ZnInGaO4 (space group #160), W at the Ga position (WGa), ordered model, charge +3, no free-carrier scattering, 1e20 defects/cm³
functional: PBEsol (partly with r2SCAN force constants) + T-matrix and Boltzmann transport
remark: the same calculation in r2SCAN missed its lab check on dopants that give free carriers; the real, disordered material conducts heat much less well
mode-averaged phonon scattering rate at 0.5 THz due solely to defect-induced mass disorder: 0.017 ns⁻¹
mode-averaged phonon scattering rate at 1 THz due solely to defect-induced mass disorder: 0.30 ns⁻¹
mode-averaged phonon scattering rate at 1.5 THz due solely to defect-induced mass disorder: 2.0 ns⁻¹
mode-averaged phonon scattering rate at 2 THz due solely to defect-induced mass disorder: 8.4 ns⁻¹
mode-averaged phonon scattering rate at 3 THz due solely to defect-induced mass disorder: 24 ns⁻¹
mode-averaged phonon scattering rate at 4 THz due solely to defect-induced mass disorder: 40 ns⁻¹

clean Ru(0001) surface, reaction Ru(dmpd)2 → C14H21Ru* + H* (by C-H scission; Ru(dmpd)2 = bis(2,4-dimethylpentadienyl)ruthenium) at a full inhibitor layer of acetic acid (bound by AcOH → C2H3O2* + ½ H2; 7.6 per nm²), 1.57 nm² cell, gas at 10 Pa
functional: transition-state theory on optB88-vdW//r2SCAN+rVV10
remark: not checked against measurements; from a constrained structure, not a true saddle; the final products' energy is unknown; the inhibitors move aside, over an unknown barrier; with estimated vibrations
log10(r_net / s⁻¹) per site at 150 °C, competing reactions neglected: -47.8
log10(r_net / s⁻¹) per site at 250 °C, competing reactions neglected: -39.2
log10(r_net / s⁻¹) per site at 350 °C, competing reactions neglected: -33.3

Cl-covered Si(001)-2×1, reaction SiH4(g) + Cl* → H* + SiH3Cl(g) (exchange with a surface group; the two bonds swap partners) at a surface Si atom, 2.36 nm² cell
functional: transition-state theory on ωB97M-V//r2SCAN+rVV10
remark: not checked against measurements
log rate (base 10, s⁻¹ per free site) with the gas at 1 Torr as the initial state, at 400 °C: -8.8
log rate (base 10, s⁻¹ per free site) with the gas at 1 Torr as the initial state, at 600 °C: -6.0
log rate (base 10, s⁻¹ per free site) with the gas at 1 Torr as the initial state, at 800 °C: -4.2
log rate (base 10, s⁻¹ per free site) with the gas at 1 Torr as the initial state, at 1000 °C: -3.0

o-HfO2 (space group #29), migration of the Fe interstitial, path: the lowest for long-range travel along one line, charge 0
functional: DFT-HSE06
remark: the supercell may bias an open shell's anisotropy; not checked against measurements
dE_m/dε for in-plane biaxial strain, (001) plane (ε > 0 in tension): -77 meV/%
dE_m/dε (uniaxial stress ∥ [100], tensile ε > 0): -59 meV/%

amorphous SiO2 with 4.1 OH per nm², NH3 adsorbed on a full inhibitor layer of bis(dimethylamino)dimethylsilane (bound by SiMe2(NMe2)2 + H* → SiC4H12N* + C2H7N; 2.1 per nm²), 1.45 nm² cell
functional: transition-state theory on r2SCAN+rVV10
remark: this method missed its lab check on layers' densities and losses; one patch of a glass that a learned potential made; the slab has a lower form
Arrhenius activation energy of molecular desorption at 250 °C: 0.30 eV
log10 of the prefactor of molecular desorption in s⁻¹ at 250 °C: 15.5
log10 of the rate constant for non-dissociative desorption in s⁻¹ at 150 °C: 11.9
log10 of the rate constant for non-dissociative desorption in s⁻¹ at 250 °C: 12.6
log10 of the rate constant for non-dissociative desorption in s⁻¹ at 350 °C: 13.0

0.50 ML O/Mo(110) in the (2×1) phase (3-fold hollow sites), reaction aniline → C6H6N* + H* (by C-H scission, with the H going to the surface's O), 1.12 nm² cell
functional: optB88-vdW//r2SCAN+rVV10
remark: not checked against measurements
ΔE, separated reactants → adsorbed products: -0.58 eV

Si(001)–Si3N4 interface, N atom (bonded to 3 Si at 1.78 to 1.84 Å; 2.4 Å from the defect's centre; 2.5 Å into the amorphous Si3N4 from the interface) at an N vacancy (charge -1; 3.3 Å into the amorphous Si3N4 from the interface) in a stack
functional: r2SCAN ΔSCF on HSE06 geometries
remark: atoms' shifts narrowly missed their lab check; one small model of the interface
N 1s chemical shift relative to the same atom in the absence of the defect: -1.85 eV

a-MoO3 with 4.1 OH/nm² (Mo native oxide model), reaction O-H* + HfI4 → O-HfI3* + HI, 1.46 nm² cell, gas at 10 Pa
functional: transition-state theory on HSE06-D3(BJ)//r2SCAN+rVV10
remark: not checked against measurements; a structure isn't fully relaxed; one patch of a glass that a learned potential made
Arrhenius activation energy of the gaseous product's desorption step, 250 °C: 0.59 eV
log10 k in s⁻¹ for the product desorption step at 250 °C: 9.5